BaFCl (space group P4/nmm, tetragonal), fixed EuFCl cell; DFT (PBEsol); mean distance to the nearest neighbour: 2.650 Å; mean distance from the Ba site to its 4 nearest neighbours: 2.500 Å
TaHfInC (space group P-3m1, trigonal), fixed TaNbInC cell; DFT (r2SCAN); mean distance to the nearest neighbour: 2.391 Å; mean distance from the Hf site to its 3 nearest neighbours: 2.213 Å
GeSi₂ (space group Imma, orthorhombic), -3% biaxial strain in (001), no Poisson relaxation; DFT (PBEsol); mean distance to the nearest neighbour: 2.320 Å; shortest distance from Si to its first shell of neighbours: 2.305 Å; longest distance from Si to its first shell of neighbours: 2.350 Å
BaSe₃ (space group P-42₁m, tetragonal), uniaxial strain ∥ [100]: +3.6%, transverse dimensions constant; DFT (r2SCAN); mean distance to the nearest neighbour: 2.638 Å; shortest distance from Se to its first shell of neighbours: 2.386 Å; longest distance from Se to its first shell of neighbours: 2.386 Å